Computed values

Task: estimate the SCAN+rVV10 result for a neutral In interstitial in trigonal RbNiInCl6 (No. 149) (periodic cell with 27 atoms).
Answer: net magnetic moment of the simulation cell (spin only) 5 μB and largest atomic spin magnetic moment 1.437 μB